We ran ωB97M-V//ωB97X-D3(BJ) on the gas-phase dissociative electron attachment e⁻ + C6H5I → Ph⁻ + I (parent molecule: iodobenzene) (remark: not checked against measurements) and found that its thermochemical reaction threshold ΔE(0 K) is 1.70 eV. We ran CCSD(T)//ωB97X-D3(BJ) on the gas-phase dissociative ionization e⁻ + AlH2(OtBu) → AlH2⁺ + OtBu + 2 e⁻ (remark: not checked against measurements) and found that its thermochemical reaction threshold ΔE(0 K) is 12.20 eV. We ran PBE0-D3(BJ)//ωB97X-D3(BJ) on the gas-phase dissociative ionization e⁻ + In(vinyl) → In + C2H3⁺ + 2 e⁻ (remark: not checked against measurements) and found that its thermochemical reaction threshold ΔE(0 K) is 11.19 eV. When the gas-phase DEA channel AlH2(OH) + e⁻ → AlH2⁻ + OH is calculated with B2GP-PLYP-D3(BJ)//ωB97X-D3(BJ) (remark: not checked against measurements), the thermochemical reaction threshold ΔE(0 K) is 4.60 eV.